Relaxed structures from a DFT study of cleavage through a sheet of Ta on Ir sites in the (111) plane of Ir (Fm-3m); 3.91 Ta per nm² or 1 per 4 primitive cells of the plane, neutral cell, cut between atomic planes 2.22 Å apart

They can include metastable forms, forms that only their symmetry keeps from distorting, and reference structures, such as a clean host or a free molecule. Many lattices were held, and may come from another functional. Learned potentials proposed many of the starting structures, and made any amorphous part.

A slab (27 Ir and 1 Ta atoms), relaxed in r2SCAN with the first 4 atoms held:
28
Lattice="5.4355 0 0 2.7177 4.7073 0 0 0 25.8" pbc="T T F"
Ir 1.359 0.784 12.907
Ir 4.077 0.784 12.907
Ir 2.718 3.138 12.907
Ir 5.436 3.138 12.907
Ir 1.359 0.784 6.3
Ir 4.077 0.785 6.304
Ir 2.719 3.137 6.304
Ir 5.435 3.137 6.304
Ir 2.719 1.569 8.463
Ir 5.435 1.569 8.463
Ir 4.077 3.921 8.463
Ir 6.795 3.922 8.466
Ir 1.359 2.354 10.675
Ir 4.077 2.353 10.684
Ir 2.718 4.706 10.675
Ir 5.437 4.706 10.675
Ir 2.719 1.569 15.146
Ir 5.435 1.569 15.146
Ir 4.077 3.921 15.146
Ir 6.795 3.922 15.078
Ir 0.009 0.004 17.373
Ir 2.71 0.004 17.373
Ir 1.359 2.343 17.373
Ir 4.077 2.353 17.393
Ir 4.077 0.807 19.536
Ir 2.738 3.126 19.536
Ir 5.416 3.126 19.536
Ta 1.359 0.784 19.595

A periodic cell of the crystal with a sheet of the guest (Ir27Ta), relaxed in r2SCAN:
{"group": "R-3m", "cell": {"a": 5.435, "c": 46.85}, "sites": [["Ir", "6c", 0, 0, 0.143], ["Ir", "6c", 0, 0, 0.2857], ["Ir", "6c", 0, 0, 0.43], ["Ir", "9e", 0, 0.5, 0], ["Ir", "18h", 0.0002, 0.5001, 0.4286], ["Ir", "18h", 0.0004, 0.5002, 0.8571], ["Ir", "18h", 0.0007, 0.5003, 0.2857], ["Ta", "3a", 0, 0, 0]]}
